First-principles data

ordered HfS0.5Se1.5, arsenic substituting for sulfur in a sheet, As doping level: 12.5% by hybrid DFT (HSE06) → work function 6.0 eV
Au1 La2(001) surface [Pnma], thickness t = 9.4 Å by DFT (PBEsol) → work function 2.6 eV
Bi2 Nb4 Si1, (100) slab, approximately 10 Å thick, indexed in the ordered unit cell, with Ta on the outermost Nb sites by SOGGA → work function 4.3 eV
Al2 Cr1 Ir1(110) surface [Fm-3m], thickness t = 8.5 Å by DFT (PBEsol) → work function 4.8 eV
Ni1 Si2 Zr1(100) surface [Cmcm], thickness t = 9.2 Å by DFT (r2SCAN) → work function 4.3 eV
Al2 B2 Fe3(110) surface [Cmmm], thickness t = 8.5 Å by hybrid DFT (HSE06) (remark: doubtful) → work function 4.7 eV
HfV3In2C2 [P3m1], (11-20) surface, 4.6 Å film by HISS (remark: doubtful) → work function 3.8 eV
Cu2 Mg1 Se4 Sn1(010) surface [Pmn21], thickness t = 14.0 Å by DFT (r2SCAN) → work function 5.2 eV
As3 Br1 Hg2(010) surface [C2/c], thickness t = 9.3 Å by TASK → work function 5.4 eV
Ti2Mo2CN [Imm2], (010) surface, 8.4 Å film by DFT (PBEsol) → work function 3.9 eV
Hf1 Mn2 Nb1(110) surface [Fm-3m], thickness t = 6.5 Å by optB88-vdW → work function 4.1 eV
Mo1 Ta6(101) surface [I4/mmm], thickness t = 9.6 Å by WC → work function 3.2 eV